First-principles data

## Sc5O4N [I4/m], spin-orbit: if heavy
r2SCAN meta-GGA results
r2SCAN logarithmically averaged phonon energy ħω_log, with the spin-orbit coupling correction if any: 34.5 meV
clean-limit λL (r2SCAN, SOC-corrected where applicable): 40 nm
r2SCAN superconducting coherence length in the clean limit, including any spin-orbit correction: 90 nm
relative spread of the superconducting gap over the Fermi surface (r2SCAN, with any SOC correction): 42 %
λep⟨(ħω)²⟩ in r²SCAN, including any correction for spin–orbit coupling: 894 meV²
thermodynamic critical field Hc at 0 K: 70 mT

## Sc3AlO [Pm-3m], spin-orbit: if heavy
r2SCAN meta-GGA results
r2SCAN logarithmically averaged phonon energy ħω_log, with the spin-orbit coupling correction if any: 25.3 meV
clean-limit λL (r2SCAN, SOC-corrected where applicable): 63 nm
r2SCAN superconducting coherence length in the clean limit, including any spin-orbit correction: 693 nm
λep⟨(ħω)²⟩ in r²SCAN, including any correction for spin–orbit coupling: 368 meV²

## SrSi2 [P63/mmc], spin-orbit: if heavy
r2SCAN meta-GGA results
r2SCAN logarithmically averaged phonon energy ħω_log, with the spin-orbit coupling correction if any: 19.8 meV
clean-limit λL (r2SCAN, SOC-corrected where applicable): 54 nm
r2SCAN superconducting coherence length in the clean limit, including any spin-orbit correction: 1601 nm
λep⟨(ħω)²⟩ in r²SCAN, including any correction for spin–orbit coupling: 353 meV²

## In2GaS4 [Fd-3m, no. 227], spin-orbit: if heavy
r2SCAN meta-GGA results
r2SCAN logarithmically averaged phonon energy ħω_log, with the spin-orbit coupling correction if any: 14.9 meV
clean-limit λL (r2SCAN, SOC-corrected where applicable): 67 nm
r2SCAN superconducting coherence length in the clean limit, including any spin-orbit correction: 120 nm
relative spread of the superconducting gap over the Fermi surface (r2SCAN, with any SOC correction): 27 %
λep⟨(ħω)²⟩ in r²SCAN, including any correction for spin–orbit coupling: 321 meV²

## Ti5O9 [C2/m, no. 12], spin-orbit: if heavy
r2SCAN meta-GGA results
r2SCAN logarithmically averaged phonon energy ħω_log, with the spin-orbit coupling correction if any: 26.8 meV
clean-limit λL (r2SCAN, SOC-corrected where applicable): 96 nm
r2SCAN superconducting coherence length in the clean limit, including any spin-orbit correction: 67 nm
relative spread of the superconducting gap over the Fermi surface (r2SCAN, with any SOC correction): 93 %
λep⟨(ħω)²⟩ in r²SCAN, including any correction for spin–orbit coupling: 797 meV²

## CuBe2 [I4/mmm, no. 139], spin-orbit: if heavy
r2SCAN meta-GGA results
r2SCAN logarithmically averaged phonon energy ħω_log, with the spin-orbit coupling correction if any: 36.4 meV
λep⟨(ħω)²⟩ in r²SCAN, including any correction for spin–orbit coupling: 659 meV²

## trigonal barium silicide, spin-orbit: if heavy
r2SCAN meta-GGA results
r2SCAN logarithmically averaged phonon energy ħω_log, with the spin-orbit coupling correction if any: 21.2 meV
clean-limit λL (r2SCAN, SOC-corrected where applicable): 66 nm
r2SCAN superconducting coherence length in the clean limit, including any spin-orbit correction: 5726 nm
λep⟨(ħω)²⟩ in r²SCAN, including any correction for spin–orbit coupling: 254 meV²

## Li3Mo2N4 [R-3m, no. 166], spin-orbit: if heavy
r2SCAN meta-GGA results
r2SCAN logarithmically averaged phonon energy ħω_log, with the spin-orbit coupling correction if any: 34.7 meV
clean-limit λL (r2SCAN, SOC-corrected where applicable): 83 nm
r2SCAN superconducting coherence length in the clean limit, including any spin-orbit correction: 331 nm
λep⟨(ħω)²⟩ in r²SCAN, including any correction for spin–orbit coupling: 918 meV²

## Zr3ON3 [I-43m, no. 217], spin-orbit: if heavy
r2SCAN meta-GGA results
r2SCAN logarithmically averaged phonon energy ħω_log, with the spin-orbit coupling correction if any: 31.0 meV
clean-limit λL (r2SCAN, SOC-corrected where applicable): 128 nm
r2SCAN superconducting coherence length in the clean limit, including any spin-orbit correction: 33 nm
relative spread of the superconducting gap over the Fermi surface (r2SCAN, with any SOC correction): 22 %
λep⟨(ħω)²⟩ in r²SCAN, including any correction for spin–orbit coupling: 1143 meV²

## Ti2Mo2CN3 [P63/mmc], spin-orbit: if heavy
r2SCAN meta-GGA results
r2SCAN logarithmically averaged phonon energy ħω_log, with the spin-orbit coupling correction if any: 35.7 meV
clean-limit λL (r2SCAN, SOC-corrected where applicable): 63 nm
r2SCAN superconducting coherence length in the clean limit, including any spin-orbit correction: 290 nm
relative spread of the superconducting gap over the Fermi surface (r2SCAN, with any SOC correction): 151 %
λep⟨(ħω)²⟩ in r²SCAN, including any correction for spin–orbit coupling: 846 meV²

## LiMg6B2 [P-6m2, no. 187], spin-orbit: if heavy
r2SCAN meta-GGA results
r2SCAN logarithmically averaged phonon energy ħω_log, with the spin-orbit coupling correction if any: 33.8 meV
clean-limit λL (r2SCAN, SOC-corrected where applicable): 46 nm
r2SCAN superconducting coherence length in the clean limit, including any spin-orbit correction: 6800 nm
relative spread of the superconducting gap over the Fermi surface (r2SCAN, with any SOC correction): 645 %
λep⟨(ħω)²⟩ in r²SCAN, including any correction for spin–orbit coupling: 725 meV²

## Sc3ZrN3 [Cm, no. 8], spin-orbit: if heavy
r2SCAN meta-GGA results
r2SCAN logarithmically averaged phonon energy ħω_log, with the spin-orbit coupling correction if any: 31.3 meV
clean-limit λL (r2SCAN, SOC-corrected where applicable): 77 nm
r2SCAN superconducting coherence length in the clean limit, including any spin-orbit correction: 134 nm
relative spread of the superconducting gap over the Fermi surface (r2SCAN, with any SOC correction): 144 %
λep⟨(ħω)²⟩ in r²SCAN, including any correction for spin–orbit coupling: 763 meV²

## Mg3B5C [P-6m2, no. 187], spin-orbit: if heavy
r2SCAN meta-GGA results
r2SCAN logarithmically averaged phonon energy ħω_log, with the spin-orbit coupling correction if any: 65.8 meV
clean-limit λL (r2SCAN, SOC-corrected where applicable): 40 nm
r2SCAN superconducting coherence length in the clean limit, including any spin-orbit correction: 170 nm
relative spread of the superconducting gap over the Fermi surface (r2SCAN, with any SOC correction): 253 %
λep⟨(ħω)²⟩ in r²SCAN, including any correction for spin–orbit coupling: 2723 meV²

## Nb3VB8 [P6/mmm, no. 191], spin-orbit: if heavy
r2SCAN meta-GGA results
r2SCAN logarithmically averaged phonon energy ħω_log, with the spin-orbit coupling correction if any: 32.4 meV
clean-limit λL (r2SCAN, SOC-corrected where applicable): 36 nm
r2SCAN superconducting coherence length in the clean limit, including any spin-orbit correction: 59 nm
relative spread of the superconducting gap over the Fermi surface (r2SCAN, with any SOC correction): 54 %
λep⟨(ħω)²⟩ in r²SCAN, including any correction for spin–orbit coupling: 1409 meV²

## Sc3ZnO [Pm-3m], spin-orbit: if heavy
r2SCAN meta-GGA results
r2SCAN logarithmically averaged phonon energy ħω_log, with the spin-orbit coupling correction if any: 26.8 meV
λep⟨(ħω)²⟩ in r²SCAN, including any correction for spin–orbit coupling: 207 meV²

## La2InH [P4/nmm, no. 129], spin-orbit: if heavy
r2SCAN meta-GGA results
r2SCAN logarithmically averaged phonon energy ħω_log, with the spin-orbit coupling correction if any: 9.1 meV
λep⟨(ħω)²⟩ in r²SCAN, including any correction for spin–orbit coupling: 174 meV²

## TiNb2C3 [Immm, no. 71], spin-orbit: if heavy
r2SCAN meta-GGA results
r2SCAN logarithmically averaged phonon energy ħω_log, with the spin-orbit coupling correction if any: 33.6 meV
London penetration depth λL in the clean limit: 41 nm
r2SCAN superconducting coherence length in the clean limit, including any spin-orbit correction: 80 nm
relative spread of the superconducting gap over the Fermi surface (r2SCAN, with any SOC correction): 35 %
λep⟨(ħω)²⟩ in r²SCAN, including any correction for spin–orbit coupling: 1323 meV²

## Mg4BeB7 [P-6m2], spin-orbit: if heavy
r2SCAN meta-GGA results
r2SCAN logarithmically averaged phonon energy ħω_log, with the spin-orbit coupling correction if any: 49.3 meV
clean-limit λL (r2SCAN, SOC-corrected where applicable): 42 nm
r2SCAN superconducting coherence length in the clean limit, including any spin-orbit correction: 26 nm
relative spread of the superconducting gap over the Fermi surface (r2SCAN, with any SOC correction): 98 %
λep⟨(ħω)²⟩ in r²SCAN, including any correction for spin–orbit coupling: 2750 meV²

## Li2Nb3O6 [P6_3/mcm, no. 193], spin-orbit: if heavy
r2SCAN meta-GGA results
r2SCAN logarithmically averaged phonon energy ħω_log, with the spin-orbit coupling correction if any: 24.0 meV
clean-limit λL (r2SCAN, SOC-corrected where applicable): 110 nm
r2SCAN superconducting coherence length in the clean limit, including any spin-orbit correction: 31 nm
relative spread of the superconducting gap over the Fermi surface (r2SCAN, with any SOC correction): 34 %
λep⟨(ħω)²⟩ in r²SCAN, including any correction for spin–orbit coupling: 718 meV²

## YSc7O7 [F-43m, no. 216], spin-orbit: if heavy
r2SCAN meta-GGA results
r2SCAN logarithmically averaged phonon energy ħω_log, with the spin-orbit coupling correction if any: 26.7 meV
clean-limit λL (r2SCAN, SOC-corrected where applicable): 92 nm
intrinsic coherence length ξ0: 14 nm
relative spread of the superconducting gap over the Fermi surface (r2SCAN, with any SOC correction): 28 %
λep⟨(ħω)²⟩ in r²SCAN, including any correction for spin–orbit coupling: 845 meV²

## LiSc2O3 [P-3m1, no. 164], spin-orbit: if heavy
r2SCAN meta-GGA results
r2SCAN logarithmically averaged phonon energy ħω_log, with the spin-orbit coupling correction if any: 15.8 meV
clean-limit λL (r2SCAN, SOC-corrected where applicable): 84 nm
r2SCAN superconducting coherence length in the clean limit, including any spin-orbit correction: 12 nm
relative spread of the superconducting gap over the Fermi surface (r2SCAN, with any SOC correction): 53 %
λep⟨(ħω)²⟩ in r²SCAN, including any correction for spin–orbit coupling: 847 meV²

## K3Ag [C2/m], spin-orbit: if heavy
r2SCAN meta-GGA results
r2SCAN logarithmically averaged phonon energy ħω_log, with the spin-orbit coupling correction if any: 5.1 meV
λ⟨ω²⟩: 10 meV²

## Sc7O8 [Fm-3m, no. 225], spin-orbit: if heavy
r2SCAN meta-GGA results
r2SCAN logarithmically averaged phonon energy ħω_log, with the spin-orbit coupling correction if any: 32.6 meV
clean-limit λL (r2SCAN, SOC-corrected where applicable): 53 nm
intrinsic coherence length ξ0: 120 nm
relative spread of the superconducting gap over the Fermi surface (r2SCAN, with any SOC correction): 35 %
λep⟨(ħω)²⟩ in r²SCAN, including any correction for spin–orbit coupling: 753 meV²

## Mg3B2 [R-3m, no. 166], spin-orbit: if heavy
r2SCAN meta-GGA results
r2SCAN logarithmically averaged phonon energy ħω_log, with the spin-orbit coupling correction if any: 35.7 meV
λep⟨(ħω)²⟩ in r²SCAN, including any correction for spin–orbit coupling: 549 meV²